Computed values

C8H6Te2 [P21/c, #14] by optB88-vdW (remark: doubtful: it includes the strain energy of another functional's geometry) -> ΔE_f 0.19 eV per atom
Pb5C3Ge2 [P3m1, #156] by PET-MAD-S 1.6 (machine-learned potential) -> ΔE_f 1.08 eV per atom
Ag2SnSbTe4 [P2/m, #10] by DFT (PBEsol) -> ΔE_f -0.13 eV per atom
Mg2ScSbO6 [R3] by r2SCAN meta-GGA -> ΔE_f -2.81 eV per atom